[rigid-ion Morse (force field)] Mg7MnO8 in P4/mmm: Voigt–Reuss–Hill shear modulus = 97.18 GPa, polycrystalline Young's modulus (Hill) = 243.0 GPa, elastic stiffness coefficient c11 = 284.8 GPa, elastic stiffness coefficient c12 = 100.2 GPa, elastic stiffness coefficient c13 = 100.6 GPa, elastic stiffness coefficient c33 = 286.9 GPa